compound	symmetry	system	method	remark	result
antiferrodistortive SrTiO₃	-	Vac_O-Mg_Ti complex, charge +1, spin 1/2, on the O site with 4 Sr and 2 Ti at a mean 2.49 Å, about C1 symmetry, nucleus: Sr with 12 O at 2.63 to 2.93 Å, 2.89 Å from the atom with the most spin	r2SCAN on HSE06 geometries	this charge is never the stable one; some of the distortion may be the host's own; the sign means little, as η is near 1	quadrupole coupling eQVzz/h of ⁸⁷Sr 20.8 MHz
monoclinic HfO2	P21/c	Sr on Hf's site next to a vacancy of O, charge +1, spin 1/2, on the O site with 3 Hf at a mean 2.08 Å, about C1 symmetry, nucleus: Sr with 7 O at 2.29 to 3.08 Å, part of the defect, 2.34 Å from the atom with the most spin	hybrid DFT (HSE06)	this charge is never the stable one; the sign means little, as η is near 1	quadrupole coupling eQVzz/h of ⁸⁷Sr 124 MHz; field-gradient asymmetry η 0.98
ordered Hf₀.₅Zr₀.₅O₂	Pc	Sr_Hf-N_O complex, polar orthorhombic phase, Hf and Zr in alternate (001) planes, charge 0, spin 1/2, on the O site with 2 Hf and 1 Zr at a mean 2.11 Å, about C1 symmetry, nucleus: Sr with 7 O at 2.34 to 2.93 Å and 1 N at 2.70 Å, part of the defect, 2.7 Å from the atom with the most spin	hybrid DFT (HSE06)	-	quadrupole coupling eQVzz/h of ⁸⁷Sr 81.6 MHz; field-gradient asymmetry η 0.85; net spin on the atom (in its Voronoi cell) 0.002 electrons; net d spin on the atom (in its PAW sphere) 0.001 electrons